molybdenum silicide MoSi2 (I4/mmm), tin diffusion by exchange with a vacancy, on Si's site, paired with a vacancy of Si | r²SCAN | Q_Bader(Sn), lowest-energy state 0.29 e | Sn magnetic moment in the lowest-energy configuration 0.0 μ_B | relaxation volume in the lowest-energy state 6.1 Å3 | shortest Sn-Mo distance in the lowest-energy state 2.62 Å | shortest Sn-Si distance in the lowest-energy state 2.64 Å
H-transfer step from adsorbed CH2NH2 to the Ir(111) surface, CH2NH2* → CHNH2* + H* | optB88-vdW//rev-vdW-DF2 (remark: not checked against measurements) | surface reaction energy ΔE, each adsorbate in its own cell -0.06 eV
Cu at the Σ9 (221)[1-10] symmetric tilt grain boundary in fcc Al, interstitial, 4.18 solute atoms per nm² | r²SCAN (remark: the solute changed the boundary's structure) | nearest-neighbour Cu–Al spacing (minimum) 2.44 Å | nearest-neighbour Cu–Cu spacing (minimum) 2.82 Å | change in grain boundary normal expansion with respect to the clean boundary 0.30 Å
Ga substituting for Ta in amorphous TaN, mean over sites | r²SCAN (remark: not checked against measurements; a learned potential made the glass; other atoms move most in some hops; only 2 sites gave a value; sites were chosen for an easy hop of the host's atom) | Em into a neighbouring V_Ta 0.62 eV
low-density amorphous structure of InGaZnO4 at 5.53 grams per cubic centimetre, O atom (bonded to 1 Ga and 3 Zn; to 2 Ga and 2 Zn without the defect; 3.44 Å from the defect) at interstitial H (charge -1; as a hydroxyl; nearest metals In at 2.5 Å, Ga at 2.6 Å, In at 2.8 Å, In at 2.8 Å and Zn at 2.9 Å) | LAK on r2SCAN geometries (remark: such values missed their lab check; a learned potential made the glass; it may ionize in a larger cell; metals trap two of the electrons, and in HSE06 such forms are almost never as stable as charge +1) | oxygen-17 quadrupolar coupling C_Q -2.01 MHz
unsupported 8-cation-layer (110) slab cleaved from ferroelectric o-Hf0.5Zr0.5O2 (Pca21), polar axis c, Hf and Zr in alternate planes, bare | one-shot HSE06 on r2SCAN+rVV10 orbitals and geometries (remark: this method missed its lab check; the k-mesh can miss a band edge) | bulk-referenced ionization potential (average of the two surfaces) 6.91 eV
the gas-phase dissociation Rh(C5Me5)(CO) → Rh(C5Me5) + CO | B2GP-PLYP-D3(BJ)//ωB97X-D3(BJ) (remark: not checked against measurements; a ground state's spin is unsure) | bond cleavage energy at 0 K 2.55 eV
the reaction SiH2CH3* → SiHCH3* + H* on Ni/Si-terminated NiSi(111) | optB88-vdW//rev-vdW-DF2 (remark: the same calculation in rev-vdW-DF2 missed its lab check) | forward activation barrier from the adsorbed reactant 0.54 eV